Simulation summary

r²SCAN run on wurtzite ZnO with Ca on 25% of the cation sites, (0001) film at -3% biaxial strain, one quasi-random Zn36Ca12O48 cell, single domain (remark: not checked against measurements) finished: elastic constant C11 = 168 GPa, elastic constant C12 = 114 GPa, elastic constant C13 = 104 GPa, elastic constant C33 = 188 GPa, elastic constant C44 = 23 GPa
GGA-PBEsol run on hexagonal wurtzite Al0.67Sc0.33N having Zn on 6.25% of its cation sites and compensating vacancies on 2.08% of its N sites, σ = 0, monodomain, single SQS configuration, Al29Sc16Zn3N47 (remark: not checked against measurements) finished: elastic constant C11 = 272 GPa, elastic constant C12 = 138 GPa, elastic constant C13 = 123 GPa, elastic constant C33 = 175 GPa, elastic constant C44 = 85 GPa
r²SCAN run on w-AlN:Y with Y at 8.33% of cation sites, (0001) film, -3% epitaxial strain, one Al44Y4N48 SQS supercell, single-domain state (remark: not checked against measurements) finished: elastic constant C11 = 399 GPa, elastic constant C12 = 175 GPa, elastic constant C13 = 124 GPa, elastic constant C33 = 398 GPa, elastic constant C44 = 93 GPa
DFT-LDA run on Mg/Hf co-substituted wurtzite AlN with cation-site fractions of 8.33% Mg and 8.33% Hf, (0001) film, -1% epitaxial strain, one Al40Mg4Hf4N48 SQS supercell, single-domain state (remark: not checked against measurements) finished: elastic constant C11 = 362 GPa, elastic constant C12 = 157 GPa, elastic constant C13 = 124 GPa, elastic constant C33 = 319 GPa, elastic constant C44 = 99 GPa
DFT-LDA run on w-GaN:Y with Y at 16.7% of cation sites, σ = 0, monodomain, single SQS configuration, Ga40Y8N48 (remark: not checked against measurements) finished: elastic constant C11 = 290 GPa, elastic constant C12 = 137 GPa, elastic constant C13 = 119 GPa, elastic constant C33 = 284 GPa, elastic constant C44 = 75 GPa
HSE run on Be/Sn co-substituted wurtzite AlN with cation-site fractions of 4.17% Be and 4.17% Sn, σ = 0, monodomain, single SQS configuration, Al44Be2Sn2N48 (remark: not checked against measurements) finished: elastic constant C11 = 395 GPa, elastic constant C12 = 137 GPa, elastic constant C13 = 108 GPa, elastic constant C33 = 373 GPa, elastic constant C44 = 119 GPa
r²SCAN run on vacancy-compensated Zn-doped Pca2₁ ZrO2, Zn on 3.12% of cation sites and vacancies on 1.56% of O sites, single-domain (001) epitaxial film at 0% in-plane biaxial strain, single Zr31ZnO63 SQS, 1 ∥ long axis, 3 ∥ polarization defined relative to the fluorite phase (remark: not checked against measurements) finished: elastic constant C11 = 331 GPa, elastic constant C22 = 370 GPa, elastic constant C33 = 374 GPa, elastic constant C23 = 124 GPa, elastic constant C13 = 100 GPa, elastic constant C12 = 126 GPa
r²SCAN run on Zn/Si co-substituted wurtzite AlN with cation-site fractions of 8.33% Zn and 8.33% Si, (0001) film, +2% epitaxial strain, one Al40Zn4Si4N48 SQS supercell, single-domain state (remark: not checked against measurements) finished: elastic constant C11 = 357 GPa, elastic constant C12 = 107 GPa, elastic constant C13 = 102 GPa, elastic constant C33 = 324 GPa, elastic constant C44 = 122 GPa